Simulation summary

r2SCAN+rVV10 run on V_S–Cl complex near the a-HfO2/1L-WS2 interface, z = 1.5 Å into the WS2 monolayer, with z = 0 at interface 1 (remark: one site in one model; one charge is only metastable; includes a wider rearrangement of the stack; its depth differs with its charge; the same calculation in HSE06 missed its lab check) finished: Fermi level at the -2/-3 charge-state crossover, relative to the monolayer WS2 VBM = 1.83 eV